G0W0@ωB97X-D3(BJ)//ωB97X-D3(BJ) run on gaseous SOF3, name: trifluorooxosulfur (remark: not checked against measurements) finished: electron binding energy of occupied level 20, numbered downward from the highest with degenerate levels taken together = 41.0 eV